dissociation of adsorbed SiI into adsorbed I and Si on Si-terminated tetragonal MoSi2(112); RPBE//rev-vdW-DF2 (remark: not checked against measurements; the surface itself rearranges); surface reaction energy ΔE, each adsorbate in its own cell -0.57 eV
CH3C(O)CHC(CH2)O(ads) → CH2C(O)CHC(CH2)O(ads) + H(ads) on Si-terminated PtSi(011) (axes b < a < c); RPBE//rev-vdW-DF2 (remark: not checked against measurements); surface reaction energy ΔE, each adsorbate in its own cell -0.14 eV
O loss from CH3C(O)2CHC(CH3)O* to give acac* + O* on Ru(10-15), acac: acetylacetonate; optB88-vdW//rev-vdW-DF2 (remark: not checked against measurements); surface reaction energy ΔE, each adsorbate in its own cell -0.97 eV
reaction ZrCl4* + Si* → ZrCl3* + SiCl* on Si-terminated ZrSi2(021) (axes c < a < b); rev-vdW-DF2 (remark: this method puts whole depositions too far uphill); surface reaction energy ΔE, each adsorbate in its own cell -0.28 eV